| formula | symmetry | case | theory | result |
|---|---|---|---|---|
| As1 Ga6 P3 Sb2 | P3m1 | - | DFT (PBEsol) | G_VRH 40.40 GPa; polycrystalline Young's modulus (Hill) 100.9 GPa; c11 126.7 GPa; c12 39.75 GPa; c13 32.61 GPa; c33 140.7 GPa |
| Hg1 Mg1 P4 Sn2 | I-4 | ε_[001] = -1.6%, uniaxial | LAK | calculated min. direct gap 1.343 eV |